Simulation summary

| Crystal | Symmetry | Theory | Longitudinal acoustic velocity (polycrystalline average) [km s⁻¹] | Speed of sound (shear waves, polycrystal) [km s⁻¹] | θD from elastic constants [K] |
|---|---|---|---|---|---|
| cubic AgFr2AsCl6 | Fm-3m, cubic | PET-MAD-S 1.6+D3(BJ) (machine-learned potential) | 3.449 | 1.867 | 204.8 |